Calculated properties

[vdW-DF-cx] ZnMgSe₂ (space group Pmn2₁, orthorhombic): orientationally averaged effective hole mass (harmonic average) = 0.369 mₑ
[TASK] SnBi₄SiO₁₀ (space group Cm, monoclinic): orientationally averaged effective hole mass (harmonic average) = 1.597 mₑ
[DFT-PBEsol] Cd₂RbKF₆ (space group Fm3̄m, cubic) (remark: doubtful): orientationally averaged effective hole mass (harmonic average) = 0.922 mₑ
[rev-vdW-DF2] In2Ga2SSe3 (space group Pm): orientationally averaged effective hole mass (harmonic average) = 0.169 mₑ
[HLE16] CuAlSSe (space group Cc): orientationally averaged effective hole mass (harmonic average) = 0.919 mₑ
[DFT (LDA)] Ag₂MgSiTe₂S₂ (space group C2, monoclinic) (remark: doubtful): orientationally averaged effective hole mass (harmonic average) = 0.406 mₑ
[WC] AuAg₃Cs₆I₂ (space group C2, monoclinic) (remark: doubtful): orientationally averaged effective hole mass (harmonic average) = 1.060 mₑ
[MGGAC] Ba₄PI₅ (space group C2/m, monoclinic) (remark: doubtful): orientationally averaged effective hole mass (harmonic average) = 4.385 mₑ
[DFT-PBEsol] TaCsAs₂O₈ (space group C2/m, monoclinic) (remark: doubtful: two programs disagree under PBEsol): orientationally averaged effective hole mass (harmonic average) = 4.494 mₑ
[r²SCAN+D3(BJ)] Zr₄Se₂TeS₅ (space group Cm, monoclinic): orientationally averaged effective hole mass (harmonic average) = 0.391 mₑ, Hill shear modulus = 22.46 GPa, E_VRH = 54.78 GPa, mixing enthalpy with respect to Pm Zr₂SeTe₃ and Pm Zr₂SeS₃ = 9.641 meV per atom, Poisson's ratio (Voigt–Reuss–Hill average) = 0.219
[DFT-PBEsol] Sr₃NaSb₂H (space group Immm, orthorhombic) (remark: doubtful): orientationally averaged effective hole mass (harmonic average) = 0.243 mₑ
[optB88-vdW] Mg₂SeI₂ (space group R3̄m, rhombohedral), sheet, number of layers: 2: orientationally averaged effective hole mass (harmonic average) = 0.478 mₑ
[rSCAN] ZnCdMgSe₃ (space group P3m1, trigonal): orientationally averaged effective hole mass (harmonic average) = 0.371 mₑ
[optPBE-vdW] Mg2Pb3S4Se (space group R-3m): orientationally averaged effective hole mass (harmonic average) = 0.295 mₑ
[DFT (LDA)] Ga₃In₃Se₄Te₂ (space group Cm, monoclinic): orientationally averaged effective hole mass (harmonic average) = 0.157 mₑ
[MGGAC] PoHgSe₂ (space group C2/m, monoclinic): orientationally averaged effective hole mass (harmonic average) = 0.586 mₑ
[DFT-r2SCAN] AlPTe₂Se₂ (space group P1, triclinic) (remark: doubtful): orientationally averaged effective hole mass (harmonic average) = 0.793 mₑ
[DFT-PBEsol] ZnCd₄Te₅ (space group Cm, monoclinic): orientationally averaged effective hole mass (harmonic average) = 0.159 mₑ, Hill shear modulus = 15.61 GPa, E_VRH = 41.75 GPa, Poisson's ratio (Voigt–Reuss–Hill average) = 0.337, aggregate compressional wave velocity V_P = 3.302 km s⁻¹
[r²SCAN+SOC] GaAl2P2Sb (space group I-4m2): orientationally averaged effective hole mass (harmonic average) = 0.239 mₑ
[DFT-r2SCAN] HgCdZn₂Te₂Se₂ (space group C2, monoclinic): orientationally averaged effective hole mass (harmonic average) = 0.181 mₑ, mixing enthalpy with respect to I4̄2m Zn₂CdHgSe₄ and I4̄2m Zn₂CdHgTe₄ = 9.029 meV per atom
[DFT-r2SCAN] NbTa₃Li₃CsS₁₂ (space group R3̄, rhombohedral) (remark: doubtful): orientationally averaged effective hole mass (harmonic average) = 0.145 mₑ
[SCAN+rVV10] CsKPdH6 (space group F-43m) (remark: doubtful): orientationally averaged effective hole mass (harmonic average) = 2.107 mₑ
[DFT-r2SCAN] Sn₂O₃ (space group R3̄, rhombohedral): orientationally averaged effective hole mass (harmonic average) = 0.661 mₑ
[SCAN+rVV10] Pb5S4Se (space group I4/m): orientationally averaged effective hole mass (harmonic average) = 0.140 mₑ
[TM] Ba₄C₂N₄Br₂ICl (space group P1, triclinic) (remark: doubtful): orientationally averaged effective hole mass (harmonic average) = 3.488 mₑ
[DFT (LDA)] ThOI₂ (space group R3m, rhombohedral): orientationally averaged effective hole mass (harmonic average) = 0.482 mₑ
[DFT-r2SCAN] Rb4SSe (space group P4/mmm) (remark: doubtful): orientationally averaged effective hole mass (harmonic average) = 2.898 mₑ
[PBEsol+D3(BJ)] Ga4Se3S (space group C2/m), sheet, 3 layers: orientationally averaged effective hole mass (harmonic average) = 3.085 mₑ
[DFT-PBEsol] IrSbP (space group P2₁/c, monoclinic) (remark: doubtful): orientationally averaged effective hole mass (harmonic average) = 0.428 mₑ
[rVV10] SbAsTe3 (space group Pnma): orientationally averaged effective hole mass (harmonic average) = 0.195 mₑ, Hill shear modulus = 12.27 GPa, E_VRH = 32.22 GPa, Poisson's ratio (Voigt–Reuss–Hill average) = 0.313
[r²SCAN-L] Pb₃S₂Te (space group C2/c, monoclinic) (remark: doubtful): orientationally averaged effective hole mass (harmonic average) = 0.172 mₑ
[r²SCAN+D4] KInO2 (space group P63/mmc) (remark: doubtful): orientationally averaged effective hole mass (harmonic average) = 1.734 mₑ